Computed values

tetragonal TlHgInTe4 in I-4, no. 82 was studied in r2SCAN+rVV10, where its bulk modulus K equals 28 GPa.

The (01-15) facet of rhombohedral K3H(CO3) in R-3c, no. 167 was studied in r2SCAN+rVV10 (remark: may be polar), where its γ_surf equals 0.44 J/m².

NiGaSi in F-43m was studied in r2SCAN, where its formation enthalpy equals -0.35 eV/atom.

Within r2SCAN+rVV10, rhombohedral Cd8TeS15 in R3, no. 146 is found to have a ρ of 4.83 g/cm3, an energy relative to the most stable decomposition products of 48 meV per atom and an atomization energy per atom of 2.95 eV/atom.